Computed values

We ran r²SCAN on Pd2Te (P-62m) and found that its V/N is 18.5 Å³ per atom.

When Zn2InO4 (P2/m) is calculated with r²SCAN, the V/N is 13.1 Å³ per atom.